Computed values

AbA AbA-stacked MoSe2 bilayer at 0° twist, under a normal load of 8 GPa, stacking sequence read from the bottom, uppercase = anion by LDA (remark: not checked against measurements) => stacking energy (enthalpy) relative to AbA BcB 374.39 meV per unit cell, interlayer gap Δz between the interfacial atomic planes 3.211 Å